First-principles data

* Ru₂Si (Pnma), monocrystalline with (001) top facet, current flow in the plane of that facet and normal to [010], zero surface specularity: r2SCAN + a Boltzmann size-effect model (remark: not checked against measurements; its bulk resistivity comes from a calculation that missed its lab check) electrical resistivity as a 5 nm thin film at 295 K 68.3 μΩ-cm, electrical resistivity as a 10 nm thin film at 295 K 62.6 μΩ-cm, electrical resistivity as a 20 nm thin film at 295 K 59.8 μΩ-cm
* the gas-phase dissociative electron attachment e⁻ + NiF(dmamp) → NiF + dmamp⁻, dmamp: 1-dimethylamino-2-methyl-2-propoxo: r2SCAN-D4//ωB97X-D3(BJ) (remark: not checked against measurements; an electronic state is unsure) reaction threshold energy from thermochemistry at 0 K 2.99 eV